Simulation summary

Task: estimate the HISS result for interstitial O in amorphous In-Ga-Zn-O with an In:Ga:Zn atomic ratio of 1:1:4 (averaged across sites, E_F at the CBM, relative to half the O₂ energy) (remark: a learned potential made the glass; not checked against measurements, and a related check on crystals missed).
Answer: defect formation energy, q = 0 0.85 eV and defect formation energy, q = -2 -2.04 eV

Q: What does rev-vdW-DF2 give for the reaction SiI3* → SiI2* + I* on Sc/Si-terminated ScSi(010) (axes c < a < b) (remark: the saddle is mainly another motion than the bond's breaking; a reactant or product has no intact minimum; further bonds break past the saddle)?
A: The Si-I separation at the saddle point for the dissociating bond is 2.69 Å, the magnitude of the imaginary frequency at the transition state in the rigid-slab approximation is 51 cm⁻¹, the Bader charge on the adsorbate in the transition state (net) is -1.18 e and the zero-point energy correction to the forward activation energy is -0.01 eV.

Q: What does HSE06 on r2SCAN geometries give for an O atom (bonded to 2 In and 1 Zn; 3.30 Å from the defect) at an O vacancy holding one H (charge -1; as H on metal; the missing O was bonded to 2 Ga and 1 Zn; nearest metals Zn at 1.5 Å, Ga at 1.7 Å, Ga at 2.1 Å, In at 3.3 Å and In at 3.8 Å) in amorphous InGaZnO4 of low density (5.24 g/cm³) (remark: such values missed their lab check; a learned potential made the glass; metals trap two of the electrons, and in HSE06 such forms are almost never as stable as charge +1)?
A: The ¹⁷O quadrupole coupling constant (C_Q) is 3.73 MHz.

Q: What does r2SCAN + Boltzmann transport give for Cl/Cu(100) (fcc) with one Cl adatom per cell (lateral cell area of 102 Å²) (remark: this method missed its lab check)?
A: The 1 - p (0 for a specular surface) is 0.182, the slope of film resistivity versus inverse thickness per surface, thick-film limit is 2.08 μΩ cm nm, the diffuse-scattering cross-section of a single defect is 18.0 Å² and the excess ρ·t over the clean surface for a normalized defect density of 1 nm⁻² is 2.05 μΩ cm nm.

Q: What does r2SCAN with half a core hole give for an O atom (neighbours Ga at 1.90 Å (which has 4 O), Zn at 1.99 Å (4 O), In at 2.13 Å (6 O), In at 2.20 Å (6 O)) in amorphous In-Ga-Zn oxide (In:Ga:Zn = 1:2:1) (defect-free, quenched sample 4, 1 eV broadening, energy scale calibrated to ZnO's measured peak) (remark: such values missed their lab check; a learned potential made the glass)?
A: The rising-edge energy at 0.25 Mb in the O K-edge absorption spectrum is 532.79 eV, the E_centroid (O K-edge XAS, 528–548 eV) is 538.94 eV, the oxygen K-edge absorption peak energy (1st of 2 peaks) is 534.7 eV and the O K-edge photoabsorption peak location (no. 2 of 2) is 537.9 eV.

Task: estimate the r2SCAN ΔSCF on r2SCAN+rVV10 geometries result for an I atom (in H2ISi; bonded to Si; accepting an H bond from O) of the adsorbed product of the step O-H* + SiH2I2 → O-SiH2I* + HI on amorphous SiO₂ surface at a coverage of 4.1 OH per nm² (surface coverage 0.69 nm⁻²) (remark: not checked against measurements; one small patch, and a learned potential made the glass; the surface is metastable, as it has a lower form; the product may have lower forms).
Answer: I 3d5/2 CLS vs. Si-bonded I in gas-phase SiH₂I₂ -0.29 eV, initial-state component of the I 3d5/2 binding energy shift with respect to I bound to Si in gaseous SiH₂I₂ 0.29 eV and I 3d5/2 final-state shift (screening part only) vs. Si-bonded I in SiH₂I₂(g) -0.58 eV

Task: estimate the transition-state theory on rev-vdW-DF2//r2SCAN+rVV10 result for the reaction C4H7O2* + H* → C3H8 + CO2* at a full inhibitor layer of butanoic acid (bound by nPrCOOH + OH* → C4H7O2* + H2O; 5.0 per nm²) on a-HfO₂ with a surface OH coverage of 6.7 per nm² (in-plane cell area 1.19 nm²) (remark: r2SCAN+rVV10 missed its lab check on layers' densities and losses; a product that is written as adsorbed lies loose; one patch of a glass that a learned potential made; other bonds change too; the loss may only thin the layer; with estimated vibrations).
Answer: lg(r_net / s⁻¹) per site, competing pathways excluded, T = 150 °C -20.9, lg(r_net / s⁻¹) per site, competing pathways excluded, T = 250 °C -14.3, lg(r_net / s⁻¹) per site, competing pathways excluded, T = 350 °C -9.9 and lg(r_net / s⁻¹) per site, competing pathways excluded, T = 450 °C -6.6

Q: What does harmonic transition-state theory on r2SCAN+rVV10//rev-vdW-DF2 give for the reaction TaCl* → Ta* + Cl* on N-terminated ε-TaN(10-11) (remark: the same calculation in rev-vdW-DF2 missed its lab check on barriers)?
A: The 200 °C forward rate constant, log10(k/s⁻¹) is 3.9, the 300 °C forward rate constant, log10(k/s⁻¹) is 5.3, the 400 °C forward rate constant, log10(k/s⁻¹) is 6.4 and the log10 of the backward rate constant in site⁻¹ s⁻¹ at 300 °C and unit coverages is 10.5.